First-principles data

## CoSi₂(110)–monolayer GaSe interface
r2SCAN+rVV10 with HSE06 band edges results
remark: this method failed a lab check: a barrier's change between two contacts, against spectra
electron barrier: 0.992 eV
hole barrier: 1.996 eV

## P-3m1 CaMg2N2(0001) on I-42d AgGaTe2(101)
r2SCAN+rVV10 results
work of separation: 0.59 J/m²
shortest distance across: 2.15 Å
interface dipole: -1.16 eV

## ThIr₅(101̄0) (P6/mmm) grown on Al(111) (Fm3̄m)
r2SCAN+rVV10 results
work of separation: 4.04 J/m²
shortest distance across: 2.36 Å
contact potential: 1.46 eV

## Y₃TaO₇(100) (C222₁) grown on TiO₂(101) (I4₁/amd)
r2SCAN+rVV10 results
work of separation: 1.22 J/m²
shortest distance across: 1.77 Å
interface dipole: -1.56 eV